Calculated properties

reduced-density amorphous InGaZnO₄ (ρ = 5.53 g cm⁻³), Zn atom (with a share of the trapped electrons; neighbours O at 2.03, 2.05 and 2.09 Å; nearest metal In at 2.57 Å; 2.01 Å from the defect) at an O vacancy holding one H (charge -1; as H on metal; the missing O was bonded to 3 In and 1 Zn; nearest metals In at 1.7 Å, Zn at 2.0 Å, In at 2.5 Å, In at 2.7 Å and In at 2.8 Å)
functional: LAK on r2SCAN geometries
remark: such values missed their lab check; a learned potential made the glass; it may ionize in a larger cell; metals trap two of the electrons, and in HSE06 such forms are almost never as stable as charge +1
⁶⁷Zn quadrupole coupling constant (C_Q): 18.2 MHz
ηQ: 0.56